{"formula": "L21 MnCo₂Al", "case": "iron dopant on a cobalt site (Fe_Co), 1 of 16 replaced", "xc": "GGA-PBEsol", "remark": "doubtful", "density of states within about 0.4 eV of the Fermi energy [states/eV per atom]": 0.706, "degree of spin polarisation around E_F [%]": 71.34, "total spin magnetic moment of the cell [μB]": 31.05, "maximum site-projected spin moment [μB]": 2.606}
{"formula": "AuNiBi", "sg": "F4̄3m", "case": "neutral bismuth vacancy defect (Vac_Bi), supercell size: 24 atoms", "xc": "DFT-LDA", "density of states within about 0.4 eV of the Fermi energy [states/eV per atom]": 0.637}
{"formula": "(001) MnNi₅Zn₆ surface", "sg": "Immm", "case": "16.9 Å thick film", "xc": "HISS", "calculated energy band gap [eV]": 0.0}
{"formula": "ZrPo", "sg": "P63/mmc", "case": "(10-10) surface, 6.5 Å film", "xc": "r²SCAN", "E_surf [J/m²]": 0.2}
{"formula": "CoAl₂Si₂", "sg": "C2/m", "xc": "HISS", "calculated energy band gap [eV]": 0.0}
{"formula": "Zn₃Cd₃SnGe₅As₁₂", "sg": "P1", "xc": "r2SCAN+rVV10", "remark": "doubtful: it includes the strain energy of another functional's geometry", "formation energy per atom [eV per atom]": -0.2}
{"formula": "Mg9Si5", "sg": "P63/m", "case": "Sb substituting for Mg (11-fold site), 1 in 18", "xc": "DFT-LDA", "density of states within about 0.4 eV of the Fermi energy [states/eV per atom]": 0.188}
{"formula": "CdHgMg2SSe3", "sg": "Cm", "xc": "PET-OMAD-S (machine-learned potential)", "Hill shear modulus [GPa]": 13.32, "polycrystalline Young's modulus (Hill) [GPa]": 36.72, "highest phonon frequency at q = 0 for the cell used in the calculation [cm⁻¹]": 339.4, "energy relative to the composition-weighted average of Cd₂Mg₂SSe₃ and Hg₂Mg₂SSe₃ in their P3m1 forms [meV per atom]": 1.606, "Hill-averaged Poisson ratio": 0.378, "longitudinal sound speed in the polycrystalline material [km s⁻¹]": 3.701}
{"formula": "Nb₃TiC₂Sn₂", "sg": "P3m1", "case": "neutral titanium on the niobium site (Ti_Nb) (site 3 of 3), 32-atom supercell, referenced to the pure elements", "xc": "MS1", "remark": "doubtful: it includes the strain energy of another functional's geometry", "defect formation enthalpy ΔH_f [eV]": -0.6}
{"formula": "Y2CuSe", "sg": "Cmcm", "xc": "HSE", "calculated energy band gap [eV]": 0.0}
{"formula": "Bi2P2TeS", "sg": "Pmn21", "xc": "GGA-PBEsol", "theoretical density [g/cm^3]": 7.229, "average distance from each atom to its closest neighbor [Å]": 2.667, "cell parameter a [Å]": 3.783, "b-axis length [Å]": 7.865, "lattice constant c [Å]": 9.875, "mean interatomic distance between tellurium and its 4 nearest neighbouring atoms [Å]": 3.088}
{"formula": "Ca2HgBr6", "sg": "C2/m", "case": "sheet, 3 layers", "xc": "HSE06+D3(BJ)", "E_vac − E_VBM [eV]": 7.9}
{"formula": "In6NP4As", "sg": "P3m1", "case": "Ge substituting for In (site 2 of 6), 1 in 18", "xc": "r²SCAN", "remark": "doubtful", "substitution energy [eV]": 1.0}
{"formula": "Ga2Al2NP3", "sg": "P1", "case": "neutral Ga vacancy (next to 1 N), 32-atom cell, from the pure elements", "xc": "HSE", "remark": "doubtful: it includes the strain energy of another functional's geometry", "defect formation enthalpy ΔH_f [eV]": 3.9}
{"formula": "RbTlZn2Sb2", "sg": "P-3m1", "xc": "MS-B86bl", "calculated energy band gap [eV]": 0.6}
{"formula": "Hf₅PtZn₄", "sg": "P4/mmm", "xc": "PET-OMat-S (machine-learned potential)", "cell volume per atom [A^3/atom]": 18}
{"formula": "(110) MgSc₃Ru₂ surface", "sg": "P4/mmm", "case": "4.5 Å thick film", "xc": "GGA-PBEsol", "remark": "doubtful", "density of states within about 0.2 eV of the Fermi energy [states/eV per atom]": 0.719}
{"formula": "Rb₂PtTe₂", "sg": "Immm", "xc": "r²SCAN", "cell volume per atom [A^3/atom]": 35}
{"formula": "Zr2Co2Cu", "sg": "P4/mbm", "case": "(100) surface, 13.2 Å film", "xc": "r²SCAN", "density of states within about 0.2 eV of the Fermi energy [states/eV per atom]": 1.013}
{"formula": "Cs2NaCrF6", "sg": "Fm-3m", "case": "(110) surface, 12.2 Å film", "xc": "GGA-PBEsol", "E_surf [J/m²]": 0.4}
{"formula": "FeCoPt₂", "sg": "Cm", "xc": "GGA-PBEsol", "remark": "without LO-TO splitting", "ω_max(Γ) [cm⁻¹]": 242}
{"formula": "ZrTaSi", "sg": "P4/nmm", "case": "neutral Ta vacancy, 24-atom cell, from the pure elements", "xc": "GGA-PBEsol", "defect formation enthalpy ΔH_f [eV]": 2.3}
{"formula": "monoclinic Sc₂O₃", "case": "lanthanum dopant on a scandium site (La_Sc) (site 3 of 3), 1 of 12 replaced", "xc": "PET-OMat-S (machine-learned potential)", "substitution energy [eV]": 1.3}
{"formula": "(001) FeTeO₃F surface", "sg": "P2₁/c", "case": "12.3 Å thick film", "xc": "r²SCAN", "remark": "not the ground state", "magnetic moment per atom [μB/atom]": 0.8}